tetragonal GaPdHf₂ (space group P4/mmm, no. 123); DFT (r2SCAN); states at the Fermi level per eV per atom of its element (Hf 5d) 0.92; states at the Fermi level per eV per atom of its element (Pd 4d) 0.31; states at the Fermi level per eV per atom of its element (Ga 4s) 0.013; states at the Fermi level per eV per atom of its element (Ga 4p) 0.12
orthorhombic IrNiSc₃ (space group Pmmn, no. 59); DFT (r2SCAN); states at the Fermi level per eV per atom of its element (Sc 3d) 0.99; states at the Fermi level per eV per atom of its element (Ni 3d) 0.31; states at the Fermi level per eV per atom of its element (Ir 5d) 0.24